Calculated properties

a-HfO2 slab with 6.7 surface OH per nm², reaction CHO2* + H2O → HCOOH + OH* at a full inhibitor layer of HCOOH (bound by HCOOH + OH* → CHO2* + H2O; 6.7 per nm²), in-plane cell area 1.19 nm² by optB88-vdW//r²SCAN+rVV10 (remark: r2SCAN+rVV10 missed its lab check on layers' densities and losses; one patch of a glass that a learned potential made) → E(adsorbed products) − E(separated reactants) -0.27 eV, reaction energy between isolated reactants and isolated products 0.51 eV, energy required to desorb the gaseous product 0.78 eV
clean Ru(0001) surface, reaction Ru(tmm)(CO)3 → Ru(tmm)(CO)2* + CO* (Ru(tmm)(CO)3 = tricarbonyl(trimethylenemethane)ruthenium) at a full inhibitor layer of (tert-butyl)(dimethylamino)dimethylsilane (bound by SiMe2(tBu)(NMe2) → SiC8H20N* + ½ H2; 1.9 per nm²), less one molecule per cell,, in-plane cell area 1.57 nm² by optB88-vdW//r²SCAN+rVV10 (remark: not checked against measurements) → E(adsorbed products) − E(separated reactants) -3.45 eV
methyl-functionalized amorphous SiO2 (model of SiOCH) with 2.8 Si-CH3/nm² and 1.4 OH/nm², reaction O-[C3H9Si]* + Mn(iPr-amd)2 → O-Mn(iPr-amd)* + [C3H9Si]iPr-amd (Mn(iPr-amd)2 = bis(N,N'-diisopropylacetamidinato)manganese) at a full inhibitor layer of (dimethylamino)trimethylsilane (bound by SiMe3(NMe2) + H* → SiC3H9* + C2H7N; 0.7 per nm²), 1.45 nm² periodic slab, gas held at 10 Pa by transition-state theory on ωB97M-V//r²SCAN+rVV10 (remark: not checked against measurements; one patch of a glass that a learned potential made; the slab may have a lower form; with estimated vibrations) → decadic logarithm of the rate coefficient in s⁻¹ for reaction out of the adsorbed state at 250 °C -10.2
clean Cu(111) surface, reaction Ru(tmm)(CO)3 → Ru(CO)3* + tmm* (Ru(tmm)(CO)3 = tricarbonyl(trimethylenemethane)ruthenium) at a full inhibitor layer of p-toluidine (bound by toluidine → C7H8N* + ½ H2; 4.0 per nm²), in-plane cell area 1.48 nm² by r²SCAN+rVV10 (remark: not checked against measurements; a surface atom is drawn up, over an unknown barrier; from a constrained structure, not a true saddle; its electronic state is in doubt) → transition-state level, with the zero of energy at the separated reactants 3.67 eV, activation energy from the adsorbed state 4.10 eV, change in transition-state energy due to the inhibitor (inhibited − uninhibited, most favorable site on each) 4.21 eV